First-principles data

At the rev-vdW-DF2 level, GeBi₂S₂Te₂ [No. 8] (at a pressure of 4 GPa) (remark: doubtful: the gap is so narrow that the bands may be crossed or inverted) shows a calculated band gap of 0.14 eV.
At the LDA level, InGaSeTe [No. 132] shows a calculated band gap of 0.00 eV.